With ωB97X-D3(BJ), we obtain for gaseous RhH(hfac)I(CO)2 (hfac: hexafluoroacetylacetonate) a μ of 4.20 D.